First-principles data

When Cl substituting for Si at the (211) twin boundary in C11b WSi2 (substituting for Si 2.0 Å from the boundary plane, one solute atom per 0.85 nm²) is calculated with r2SCAN meta-GGA (remark: not checked against measurements), the ΔE$_{seg}$ from a substitutional site in bulk WSi$_{2}$ (negative = attractive) is -0.15 eV.